amorphous form of InGaZnO4, Ga atom (bonded to 5 O; 3.83 Å from the defect) at an O vacancy (charge +2; the missing O was bonded to 1 Ga and 2 Zn; nearest metals Zn at 2.6 Å, Zn at 2.8 Å, Zn at 2.9 Å, Ga at 2.9 Å and Ga at 3.5 Å) by LAK on r2SCAN geometries (remark: such values missed their lab check; a learned potential made the glass) → C_Q (e²qQ/h) of ⁷¹Ga 19.4 MHz